{"compound": "WMoN₂ (tungsten molybdenum nitride)", "space_group": "P6₃/mmc, no. 194", "system": "Sb dopant on a W site (SbW), 1 in every 8 substituted", "method": "PBEsol", "lattice constant a [Å]": 2.859, "lattice constant c [Å]": 11.46, "mean distance from the doped site to its 6 nearest neighbours [Å]": 2.306, "change in volume per atom [%]": 2.335}
{"compound": "InBP₂", "space_group": "R3m, no. 160", "method": "LDA", "lattice constant a [Å]": 3.598, "lattice constant c [Å]": 18.66, "density [g/cm³]": 4.467, "mean distance to the nearest neighbour [Å]": 2.103, "shortest distance between two atoms [Å]": 1.922}
{"compound": "BAl₃P₂As₂", "space_group": "P3m1, no. 156", "method": "r2SCAN", "lattice constant a [Å]": 3.776, "lattice constant c [Å]": 12.60}
{"compound": "WMoSe₄ (tungsten molybdenum selenide)", "space_group": "C2/m, no. 12", "method": "r2SCAN+rVV10", "lattice constant a [Å]": 26.88, "lattice constant b [Å]": 3.308, "lattice constant c [Å]": 5.731}
{"compound": "Mg₂SiO₄", "space_group": "Fd-3m, no. 227", "system": "Cu dopant on a Mg site (CuMg), 1 in every 16 substituted", "method": "PBE", "lattice constant a [Å]": 8.154, "mean distance from the doped site to its 6 nearest neighbours [Å]": 2.120, "change in volume per atom [%]": 0.172}
{"compound": "SnGe₃ (tin germanide)", "space_group": "R3m, no. 160", "method": "PBEsol", "lattice constant a [Å]": 4.174, "lattice constant c [Å]": 20.49}
{"compound": "Ti₅Pd₃Si₈ (titanium palladium silicide)", "space_group": "Pm, no. 6", "system": "Ni dopant on a Pd site (NiPd) (site 1 of 3), 1 in every 6 substituted", "method": "PBEsol", "lattice constant a [Å]": 6.299, "lattice constant b [Å]": 3.723, "lattice constant c [Å]": 9.780, "mean distance from the doped site to its 7 nearest neighbours [Å]": 2.491, "change in volume per atom [%]": -0.951}
{"compound": "theta-Al₂O₃", "space_group": "C2/m, no. 12", "system": "Hg dopant on an Al site (HgAl) (6-fold site), 1 in every 12 substituted", "method": "PBE", "lattice constant a [Å]": 12.05, "lattice constant b [Å]": 3.014, "lattice constant c [Å]": 5.758, "mean distance from the doped site to its 6 nearest neighbours [Å]": 2.261, "change in volume per atom [%]": 5.098}